Formula & Space group & System & Method & net Bader charge on N in the ground state [e] & Change in N Bader charge relative to the perfect crystal [e] \\
\hline
GaN & - & Al_Ga-Mg_Ga, charge -1, atom: N with 1 Al at 1.85 Å, 2 Ga at 1.91 to 1.92 Å and 1 Mg at 2.04 Å, 1.9 Å from the defect & r2SCAN & -1.93 & -0.32 \\
wurtzite AlN & P63mc & O on N's site next to Y on Al's site, charge +1, atom: N with 3 Al at 1.87 to 1.88 Å and 1 Y at 2.19 Å, 2.2 Å from the defect & r2SCAN & -2.28 & 0.12 \\